silver (space group Fm-3m) (+1.5% shear deformation between [001] and [110]) was studied in SCC-DFTB (tight binding), where its N(E) within ~0.2 eV of EF equals 0.337 states/eV per atom, its average vF equals 11.65 10⁵ m/s, its strain energy per atom equals -0.112 meV atom⁻¹ and its shear component of the stress tensor equals 0.055 GPa.
Within PW91, fluorite-type niobium dihydride is found to have a calculated band gap Eg of 0.00 eV.